crystal & case & method & remark & vacuum-aligned HOMO level of the starting slab [eV] & pre-reaction lowest unoccupied energy level of the slab with respect to vacuum [eV] & E_HOMO of the reacted slab (E_vac = 0, any gas product removed) [eV] & E_LUMO − E_vac of the slab (after the step, any gaseous product desorbed) [eV] \\
\hline
a-SiO₂ with 4.1 surface OH sites per nm² & etch step (*O)SiF3 + CHF3(g) → *OCHF2 + SiF4(g) (CHF3 breaking the last Si-O back bond; once the site has reacted with 2 HF), initial d(Si-F) = 1.56, 1.57, 1.57 Å and d(Si-O) = 1.60 Å at the reacting Si, 1.60 Å bond broken, cell area 1.45 nm² & r2SCAN+rVV10 & one patch of a glass that a learned potential made; one site of one small amorphous model; the surface is metastable, as it has a lower form & -8.19 & -1.76 & -8.08 & -1.82 \\